DFT results

DFT-r2SCAN run on MnP-type RhSb finished: rms atomic displacement of rhodium per Cartesian direction at 298 K = 0.076 Å, rms atomic displacement of antimony per Cartesian direction at 298 K = 0.070 Å
DFT-r2SCAN run on LaO2 (P-1) finished: rms atomic displacement of lanthanum per Cartesian direction at 298 K = 0.078 Å, rms atomic displacement of oxygen per Cartesian direction at 298 K = 0.113 Å
DFT-r2SCAN run on Co4Ga3Al (P4/mmm) finished: rms atomic displacement of cobalt per Cartesian direction at 298 K = 0.065 Å, rms atomic displacement of gallium per Cartesian direction at 298 K = 0.064 Å, rms atomic displacement of aluminum per Cartesian direction at 298 K = 0.064 Å
DFT-r2SCAN run on D019 Ni3Sn finished: rms atomic displacement of nickel per Cartesian direction at 298 K = 0.076 Å, rms atomic displacement of tin per Cartesian direction at 298 K = 0.066 Å
r2SCAN+rVV10 run on Nb2Se9 (P-1) finished: rms atomic displacement of niobium per Cartesian direction at 298 K = 0.107 Å, rms atomic displacement of selenium per Cartesian direction at 298 K = 0.134 Å
DFT-r2SCAN run on CaPt3P (P4/nmm) finished: rms atomic displacement of calcium per Cartesian direction at 298 K = 0.104 Å, rms atomic displacement of platinum per Cartesian direction at 298 K = 0.087 Å, rms atomic displacement of phosphorus per Cartesian direction at 298 K = 0.073 Å
r2SCAN+U run on Fe2SiO4 (R-3) finished: rms atomic displacement of iron per Cartesian direction at 298 K = 0.072 Å, rms atomic displacement of silicon per Cartesian direction at 298 K = 0.061 Å, rms atomic displacement of oxygen per Cartesian direction at 298 K = 0.076 Å
DFT-r2SCAN run on Li2PtF6 (P4_2/mnm) finished: rms atomic displacement of lithium per Cartesian direction at 298 K = 0.124 Å, rms atomic displacement of platinum per Cartesian direction at 298 K = 0.077 Å, rms atomic displacement of fluorine per Cartesian direction at 298 K = 0.112 Å
DFT-r2SCAN run on B2 RuGa finished: rms atomic displacement of ruthenium per Cartesian direction at 298 K = 0.070 Å, rms atomic displacement of gallium per Cartesian direction at 298 K = 0.069 Å
r2SCAN+U run on Fe2PdO5 (C2/c) finished: rms atomic displacement of iron per Cartesian direction at 298 K = 0.066 Å, rms atomic displacement of palladium per Cartesian direction at 298 K = 0.052 Å, rms atomic displacement of oxygen per Cartesian direction at 298 K = 0.075 Å
DFT-r2SCAN run on hydroxylborite (Mg3(BO3)(OH)3) finished: rms atomic displacement of magnesium per Cartesian direction at 298 K = 0.074 Å, rms atomic displacement of hydrogen per Cartesian direction at 298 K = 0.169 Å, rms atomic displacement of boron per Cartesian direction at 298 K = 0.067 Å, rms atomic displacement of oxygen per Cartesian direction at 298 K = 0.079 Å
DFT-r2SCAN run on CaCu4Al8 (I4/mmm) finished: rms atomic displacement of calcium per Cartesian direction at 298 K = 0.076 Å, rms atomic displacement of copper per Cartesian direction at 298 K = 0.084 Å, rms atomic displacement of aluminum per Cartesian direction at 298 K = 0.081 Å